Computed values

Ti3Ta3Al2C4 (P3m1) by r²SCAN => formation energy -0.84 eV/atom
Cd₄Mg₃Se₂Te₅ (R3m, rhombohedral) by r²SCAN => formation energy -0.84 eV/atom
InGaNBi (Pm, monoclinic) by HSE06 (remark: doubtful: it includes the strain energy of another functional's geometry) => formation energy 0.08 eV/atom
TaPt₂Ag (P4/mmm, tetragonal) by rev-vdW-DF2 (remark: doubtful: it includes the strain energy of another functional's geometry) => formation energy -0.36 eV/atom
Sr2BiSb2 (Immm) by TM (remark: doubtful: it includes the strain energy of another functional's geometry) => formation energy -0.84 eV/atom
CrWPt₁₀ (I4/mmm, tetragonal) by PBEsol => formation energy -0.15 eV/atom
RuAl5 (I4/mcm) by TM => formation energy -0.26 eV/atom
SnAs₂O₆F₂ (P3̄m1, trigonal) by r2SCAN+D3(BJ) => formation energy -1.62 eV/atom
zinc aluminum sulfide (P4̄2m, tetragonal) by PBEsol => formation energy -1.02 eV/atom
HfFe₄Pd (F4̄3m, cubic) by HSE06 => formation energy -0.18 eV/atom
Rb₂NaTeH (P4/mmm, tetragonal) by PET-OMat-S (machine-learned potential) => formation energy -0.60 eV/atom
MgAg2SiS4 (I-42m) by SevenNet-l3i5 (machine-learned potential) => formation energy -0.64 eV/atom
WRu₂Cu (P4/mmm, tetragonal) by PBEsol => formation energy 0.23 eV/atom
Hf2SSe2Te (P3m1) by r2SCAN+rVV10 (remark: doubtful: it includes the strain energy of another functional's geometry) => formation energy -1.48 eV/atom
CaPtAl (P6̄2m, hexagonal) by HSE06 => formation energy -0.97 eV/atom
LuGa₃Al₂ (P3̄m1, trigonal) by HSE06 (remark: doubtful: it includes the strain energy of another functional's geometry) => formation energy -0.29 eV/atom
W₃P (Pm3̄n, cubic) by PBEsol => formation energy 0.14 eV/atom
MgIn₂GeO₆ (R3, rhombohedral) by r2SCAN+D3(BJ)-ATM (remark: doubtful: it includes the strain energy of another functional's geometry) => formation energy -2.10 eV/atom
Cd2GeSiAs2P2 (C2) by PET-OMAD-S (machine-learned potential) => formation energy -0.11 eV/atom
VTa2NbC4 (Cmmm) by PET-MAD-S 1.6 (machine-learned potential) => formation energy -0.68 eV/atom
Mo3Ni2 (C2/m) by OFR2 (remark: doubtful: it includes the strain energy of another functional's geometry) => formation energy -0.02 eV/atom
BiSAt (P2₁/m, monoclinic) by r2SCAN+rVV10 (remark: doubtful: it includes the strain energy of another functional's geometry) => formation energy -0.55 eV/atom
BaTa₂As₂O₁₁ (R3̄m, rhombohedral) by r2SCAN+D3(BJ) => formation energy -2.45 eV/atom
CuPb₂As₃ (Cc, monoclinic) by MACE-MPA-0 (machine-learned potential) => formation energy 0.10 eV/atom